Within PBEsol at r2SCAN's lattice, the Al_C–C_i pair in diamond (C) (charge state -2, Cs symmetry) (remark: the defect has a further local mode, which wasn't calculated) is found to have a carbon–carbon bond distance (shortest in the defect centre) of 1.327 Å.